Calculations on ruthenium substituting for copper at the coincidence interface between Al-terminated θ-CuAl2(001) and O-terminated α-quartz SiO2(0001) (preferred site, area per solute 1.08 nm², surface cell ratio 3:5, relative rotation 15°, residual SiO2 strain 3.5% / -0.4%) with DFT (r2SCAN) (remark: an idealized interface, with no sites tried inside the SiO2; the partner has distorted) yield a nearest Al neighbor distance of the Ru solute of 2.44 angstrom, a nearest Cu neighbor distance of the Ru solute of 2.70 angstrom, a Bader partial charge of the Ru impurity atom of -3.91 e and a V_Voronoi of the Ru solute of 14.4 Å^3.